crystal	space group	system	method	computed width of the largest electronic gap close to EF [eV]	computed energy separation between the highest filled and lowest empty states [eV]	total spin moment per cell [μB]	maximum atom-resolved spin moment [μB]
ordered Ge₂.₅Si₀.₅N₄	Pm	point defect V(Ge)× (site 1 of 5), 28-atom cell	r2SCANh	1.098	1.083	4	0.668